Computed values

Q: What does DFT (PBEsol) give for Sn₃TeSe₅ in P31m (on the lattice of Pt3TeSe5)?
A: The calculated bandgap is 0.00 eV.